Simulation summary

| compound | space group | case | functional | remark | result |
|---|---|---|---|---|---|
| CaPbTi2O6 | P4mm | - | MACE-MPA-0 (machine-learned potential) | - | volume per atom 13.7 Å³/atom |
| hexagonal WMoSe₂Te₂ | P6̄m2 | +1.5% equibiaxial strain in (0001) | B3PW91 | doubtful: the step to a band edge, which was taken from another method's bands, may not hold here | computed E_gap 0.98 eV |
| vacancy-ordered double perovskite Cs₂SnI₆ | - | -2% equibiaxial strain in (001) | r²SCAN | without LO-TO splitting | highest phonon wavenumber at q = 0 (without LO–TO splitting) 162 cm⁻¹ |
| rhombohedral Ti₃Mo₃Co₇ | R3m | -1.5% equibiaxial strain in (112̄0) | r²SCAN | - | volume per atom 12.2 Å³/atom |
| orthorhombic HfGeSi₂O₈ | Pmmm | pressure: 5 GPa | PBEsol | - | reciprocal of the direction-averaged inverse hole effective mass 1.669 m_0 |
| Pd3Cu3Si2 | Pmmm | - | SevenNet-l3i5 (machine-learned potential) | - | incompressibility 156 GPa |
| trigonal Cd₂MnS₂Se | P3m1 | - | SevenNet-l3i5 (machine-learned potential) | not the ground state; without LO-TO splitting | highest phonon wavenumber at q = 0 (without LO–TO splitting) 266 cm⁻¹ |
| tetragonal KScHf₂O₆ | I4̄2m | - | PBE+U | doubtful | electron effective mass 4.31 m_0 |